According to PBEsol, CaTiO3 (perovskite, 8 f.u. cell, 6 Y in place of Ca, 6 Al in place of Ti) (one quasi-random cell, stress-free, space group Pm) (remark: not checked against measurements) has a calculated energy band gap of 3.12 eV. At the HSE06 on r2SCAN+rVV10 geometries level, barium-doped ZrO2, monoclinic P21/c polymorph, 3.12% cation-site substitution, 1.56% of O sites vacant as compensation (stress-free, one quasi-random Zr31BaO63 cell) (remark: not checked against measurements) shows a calculated energy band gap (counting any defect levels) of 5.25 eV.